hydrogen-terminated germanium (110) with one Ge-H bond per top-layer atom, etch step (*Ge)(*GeH)2GeCl + HF(g) → (*Ge)(*GeH)GeClF + *GeH2 (HF breaking the Ge-Ge chain bond), 1.36 nm² cell / HSE06-D3(BJ)//r2SCAN+rVV10 (remark: its k-points omit Γ, so the gap may be too wide) / theoretical gap of the thin slab with its surface states (before the step): 2.47 eV / highest occupied level of the slab (before the step, relative to vacuum): -5.37 eV / lowest unoccupied level of the slab (before the step, relative to vacuum): -2.90 eV / theoretical gap of the thin slab with its surface states (at the transition state): 1.85 eV / theoretical gap of the thin slab with its surface states (with the products adsorbed): 2.29 eV
(100)-oriented Si0.5Ge0.5 with a 2×1 surface whose dimer atoms each carry one F, etch step (*Ge)(*Si)(*SiF)GeF + H(g) → (*Si)(*SiF)GeHF + *Ge• (H• breaking the Ge-Ge back bond), at a site with one Ge that starts bonded to F at 1.75, Si at 2.40, Si at 2.47 and Ge at 2.43 Å, whose 2.43 Å bond breaks, 1.22 nm² cell / HSE06-D3(BJ)//r2SCAN+rVV10 (remark: its k-points omit Γ, so the gap may be too wide; one random arrangement of the alloy) / theoretical gap of the thin slab with its surface states (before the step): 1.83 eV / highest occupied level of the slab (before the step, relative to vacuum): -7.37 eV / lowest unoccupied level of the slab (before the step, relative to vacuum): -5.54 eV / theoretical gap of the thin slab with its surface states (with the products adsorbed): 0.91 eV
(0001) surface of β-Si3N4 covered with NH2 (6.0 nm⁻²) and NH (6.0 nm⁻²), reaction N-H* + Nb(OEt)5 → N-Nb(OEt)4* + EtOH (first ligand exchange), 1.50 nm² cell / HSE06-D3(BJ)//r2SCAN+rVV10 / theoretical gap of the thin slab with its surface states (before the step): 4.14 eV / highest occupied level of the slab (before the step, relative to vacuum): -4.87 eV / lowest unoccupied level of the slab (before the step, relative to vacuum): -0.73 eV / theoretical gap of the thin slab with its surface states (at the transition state): 3.30 eV / theoretical gap of the thin slab with its surface states (after the step, with any gaseous product gone): 3.74 eV / highest occupied level of the slab (after the step, with any gaseous product gone, relative to vacuum): -4.93 eV
(101) face of α-cristobalite (SiO2) bearing 4.9 single silanols (≡Si–OH) per square nanometre, reaction Ta-O-H* + TiCl4 → Ta-O-TiCl3* + HCl (next cycle's ligand exchange; following O-H* + TaCl5 → O-TaCl4* + HCl and then O-TaCl4* + H2O → O-TaCl3(OH)* + HCl and then O-TaCl3(OH)* + H2O → O-TaCl2(OH)2* + HCl and then O-TaCl2(OH)2* + H2O → O-TaCl(OH)3* + HCl and then O-TaCl(OH)3* + H2O → O-Ta(OH)4* + HCl; the grafted Ta is bonded to one O and one OH of the surface), 1.63 nm² cell / HSE06-D3(BJ)//r2SCAN+rVV10 / theoretical gap of the thin slab with its surface states (before the step): 6.96 eV / highest occupied level of the slab (before the step, relative to vacuum): -8.43 eV / lowest unoccupied level of the slab (before the step, relative to vacuum): -1.47 eV / theoretical gap of the thin slab with its surface states (at the transition state): 4.52 eV / theoretical gap of the thin slab with its surface states (after the step, with any gaseous product gone): 4.67 eV / highest occupied level of the slab (after the step, with any gaseous product gone, relative to vacuum): -8.33 eV
H-terminated Si(100)-(2×1) with one H per dimer atom, reaction Si-H* + SiH3(NiPr2) → Si-NiPr2* + SiH4 (ligand's swap with surface hydrogen), 1.18 nm² cell / HSE06-D3(BJ)//r2SCAN+rVV10 (remark: its k-points omit Γ, so the gap may be too wide) / theoretical gap of the thin slab with its surface states (before the step): 2.12 eV / highest occupied level of the slab (before the step, relative to vacuum): -5.50 eV / lowest unoccupied level of the slab (before the step, relative to vacuum): -3.38 eV / theoretical gap of the thin slab with its surface states (at the transition state): 2.11 eV / theoretical gap of the thin slab with its surface states (after the step, with any gaseous product gone): 2.06 eV / highest occupied level of the slab (after the step, with any gaseous product gone, relative to vacuum): -4.98 eV
(10-10)-oriented GaN functionalized with a single NH2 at every surface Ga site and a single H at every surface N site, reaction N-H* + TiCl4 → N-TiCl3* + HCl (first ligand exchange), 0.99 nm² cell / HSE06-D3(BJ)//r2SCAN+rVV10 / theoretical gap of the thin slab with its surface states (before the step): 3.57 eV / highest occupied level of the slab (before the step, relative to vacuum): -5.72 eV / lowest unoccupied level of the slab (before the step, relative to vacuum): -2.15 eV / theoretical gap of the thin slab with its surface states (after the step, with any gaseous product gone): 3.59 eV / highest occupied level of the slab (after the step, with any gaseous product gone, relative to vacuum): -7.28 eV / lowest unoccupied level of the slab (after the step, with any gaseous product gone, relative to vacuum): -3.69 eV
hydroxylated α-Al2O3(0001), with 15.3 bridging OH per nm², reaction O-H* + NbF5 → O-NbF4* + HF (first ligand exchange), 1.37 nm² cell / HSE06-D3(BJ)//r2SCAN+rVV10 / theoretical gap of the thin slab with its surface states (before the step): 5.65 eV / highest occupied level of the slab (before the step, relative to vacuum): -6.33 eV / lowest unoccupied level of the slab (before the step, relative to vacuum): -0.68 eV / theoretical gap of the thin slab with its surface states (at the transition state): 4.78 eV / theoretical gap of the thin slab with its surface states (after the step, with any gaseous product gone): 5.36 eV / highest occupied level of the slab (after the step, with any gaseous product gone, relative to vacuum): -7.67 eV
fluorinated anatase TiO2(101) carrying 5.2 on-top (terminal) and 5.2 bridging F per square nanometre, etch step *TiF2 + HCl(g) → *TiF2-Cl + H (on 1 O) (HCl splitting its H-Cl bond), 1.16 nm² cell / HSE06-D3(BJ)//r2SCAN+rVV10 / theoretical gap of the thin slab with its surface states (before the step): 4.07 eV / highest occupied level of the slab (before the step, relative to vacuum): -10.55 eV / lowest unoccupied level of the slab (before the step, relative to vacuum): -6.48 eV / theoretical gap of the thin slab with its surface states (at the transition state): 2.96 eV / theoretical gap of the thin slab with its surface states (with the products adsorbed): 2.89 eV
unpassivated AlN(10-10) surface, etch step *Al + *NH2 + HBr(g) → *Al-Br + NH3(g) (HBr turning NH2 into NH3; once the site has reacted with 2 HBr), 0.93 nm² cell / HSE06-D3(BJ)//r2SCAN+rVV10 / theoretical gap of the thin slab with its surface states (before the step): 3.98 eV / highest occupied level of the slab (before the step, relative to vacuum): -7.35 eV / lowest unoccupied level of the slab (before the step, relative to vacuum): -3.37 eV / theoretical gap of the thin slab with its surface states (after the step, with any gaseous product gone): 3.63 eV / highest occupied level of the slab (after the step, with any gaseous product gone, relative to vacuum): -6.85 eV / lowest unoccupied level of the slab (after the step, with any gaseous product gone, relative to vacuum): -3.22 eV
adsorbate-free bixbyite In2O3(111), etch step COF2(g) → COF (on 1 In and 1 O) + F (on 2 In), with the surface's In-O parted (COF2 breaking its C-F bond), 1.78 nm² cell / HSE06-D3(BJ)//r2SCAN+rVV10 / theoretical gap of the thin slab with its surface states (before the step): 2.35 eV / highest occupied level of the slab (before the step, relative to vacuum): -7.22 eV / lowest unoccupied level of the slab (before the step, relative to vacuum): -4.87 eV / theoretical gap of the thin slab with its surface states (with the products adsorbed): 2.37 eV
clean AlAs(001)-c(4×4)β surface, reaction InCl(g) → InCl* (adsorption of a growth species), 1.28 nm² cell / HSE06-D3(BJ)//r2SCAN+rVV10 (remark: a bond of the slab itself opens; its k-points omit Γ, so the gap may be too wide) / theoretical gap of the thin slab with its surface states (before adsorption): 1.63 eV / highest occupied level of the slab (before adsorption, relative to vacuum): -5.55 eV / lowest unoccupied level of the slab (before adsorption, relative to vacuum): -3.92 eV / theoretical gap of the thin slab with its surface states (with the molecule adsorbed): 0.93 eV / highest occupied level of the slab (with the molecule adsorbed, relative to vacuum): -5.40 eV / lowest unoccupied level of the slab (with the molecule adsorbed, relative to vacuum): -4.47 eV
bare Cu2O(111), etch step Br2(g) → 2 Br (each on 1 Cu), with the surface's Cu-Cu formed, and Cu-Cu and Cu-Cu parted (Br2 breaking its Br-Br bond), 1.24 nm² cell / r2SCAN+rVV10 (remark: the surface is metastable, as it has a lower form) / theoretical gap of the thin slab with its surface states (before the step): 0.88 eV / theoretical gap of the thin slab with its surface states (with the products adsorbed): 0.15 eV
hydroxylated MgO(111), with 13.1 bridging OH per nm², reaction O-H* + Ti(NMe2)4 → O-Ti(NMe2)3* + HNMe2 (first ligand exchange), 0.91 nm² cell / r2SCAN+rVV10 / theoretical gap of the thin slab with its surface states (before the step): 3.23 eV / theoretical gap of the thin slab with its surface states (after the step, with any gaseous product gone): 2.72 eV
amorphous Si2N2O with 1.7 NH2, 3.4 OH and 3.4 NH per nm², etch step (*N)(*O)2Si(OH) + H2O(g) + H2O(g) → (*O)2Si(OH)2 + *NH + H2O(g) (H2O breaking the Si-N back bond, with a second H2O as the proton's relay), at the Si that starts bonded to O at 1.62, O at 1.63, O at 1.63 and N at 1.71 Å, whose 1.71 Å bond breaks, 1.18 nm² cell / HSE06-D3(BJ)//r2SCAN+rVV10 (remark: one patch of a glass that a learned potential made; one site of one small amorphous model; the surface is metastable, as it has a lower form) / theoretical gap of the thin slab with its surface states (before the step): 5.24 eV / highest occupied level of the slab (before the step, relative to vacuum): -6.43 eV / lowest unoccupied level of the slab (before the step, relative to vacuum): -1.19 eV / theoretical gap of the thin slab with its surface states (at the transition state): 5.14 eV